formula & space group & theory & volume [Å³/atom] \\
\hline
orthorhombic MoW5 & Cmmm, orthorhombic & r2SCAN & 15.9 \\